{"formula": "ZrTaC2", "sg": "R-3m", "case": "in the unit cell of TaNbC2", "xc": "DFT-PBEsol", "bulk modulus B_0 [GPa]": 377}
{"formula": "GeSc2Se2Te2", "sg": "I-4m2", "case": "P = 4 GPa", "xc": "DFT-PBEsol", "atomic volume [Å3/atom]": 24.0}